Computed values

We ran r2SCAN on hexagonal WC and found that its G is 296 GPa and its modulus of elasticity in tension is 715 GPa. Measurements on WC (P-6m2) find a shear modulus of 262 GPa (298 K) and a Young's modulus of 710 GPa.

We ran r2SCAN+rVV10 on Mo(110) bonded to tetragonal zirconia-type HfO$_{2}$(001) and found that its interface distance d$_{int}$ is 1.68 Å.

We ran r2SCAN+rVV10 on Ti$_{2}$Si (P6$_{2}$22) (partner: Cu(111)) and found that its r2SCAN+rVV10 work of adhesion W$_{ad}$ with Cu(111) is 3.94 J m⁻² and its wetting ratio W$_{ad}$/2γ with Cu(111) (r²SCAN+rVV10) is 1.06.

We ran HSE06 + spin-orbit coupling on Si0.5Ge0.375Sn0.125/Si0.9375Ge0.0625 on Si(001) and found that its conduction band offset ΔE$_{c}$ (positive if lower in Si$_{0.5}$Ge$_{0.375}$Sn$_{0.125}$) is -0.0859 eV, its valence band offset ΔE$_{v}$ (positive if lower in Si$_{0.9375}$Ge$_{0.0625}$) is 0.706 eV, its calculated energy gap of Si$_{0.5}$Ge$_{0.375}$Sn$_{0.125}$ is 0.452 eV and its calculated energy gap of Si$_{0.9375}$Ge$_{0.0625}$ is 1.07 eV.

We ran r2SCAN+rVV10 with HSE06 band edges on a PtSSe/phosphorene heterobilayer and found that its conduction band offset ΔE$_{c}$ (positive if lower in phosphorene) is -0.0263 eV.

We ran r2SCAN on Al on InAs(001) and found that its interface energy E$_{int}$ is 0.749 J m⁻².

When Fm-3m Co2FeAl(110) on Pnma LaGaO3(100) is calculated with r2SCAN+rVV10 with HSE06 band edges (remark: this method failed a lab check: a barrier's change between two metals on one substrate), the Schottky barrier to the conduction band is 1.95 eV and the Schottky barrier to the valence band is 3.55 eV.

We ran r2SCAN+rVV10 on Fm-3m CaO(100) on I4/mmm SrO2(001) and found that its ideal work of separation is 1.25 J m⁻², its shortest distance across the interface is 2.23 Å and its interfacial dipole is -0.751 eV.